r2SCAN+rVV10 gives the band of the O-H stretch of weakly hydrogen-bonded OH bonded to Si (2 modes per cell) at the reacting site before the step O-H* + HfCl4 → O-HfCl3* + HCl on hydroxylated α-cristobalite SiO2(101) (single silanols, 4.9 OH/nm²) (A_cell = 1.6 nm²) (remark: such values missed their lab check in r2SCAN+rVV10; rough for a hydrogen-bonded group) an anharmonic wavenumber estimated from a Morse potential of 3499 cm-1.
r2SCAN+rVV10 predicts that the band of the antisymmetric N-H stretch of weakly hydrogen-bonded NH2 bonded to Si (2 modes per cell) at the reacting site before the step N-H* + SiMe3Cl → N-SiMe3* + HCl on β-Si3N4(0001) with 6.0 NH2/nm² and 6.0 NH/nm² (A_cell = 1.5 nm²) (remark: such values missed their lab check in r2SCAN+rVV10; rough for a hydrogen-bonded group) has an anharmonic wavenumber estimated from a Morse potential of 3441 cm-1.